First-principles data

Ge3 Rh1 Sr1 [I4mm], P = 5 GPa
functional: DFT (r2SCAN)
a-axis lattice constant: 4.378 angstrom
unit-cell parameter c: 9.987 angstrom
mass per unit volume: 7.086 g/cm^3
mean nearest-neighbour (NN) spacing: 2.575 angstrom
shortest center-to-vertex distance in the Ge coordination polyhedron: 2.392 angstrom
distance from Ge to its farthest first-shell neighbor: 2.677 angstrom

Al1 Be2 Cu1 Te4 [I-42m], P = 1.5 GPa
functional: DFT-PBEsol
lowest zone-center optical phonon frequency (negative if imaginary): 73.26 cm⁻¹
mean high-frequency relative permittivity: 8.690
mean long-wavelength refractive index: 2.948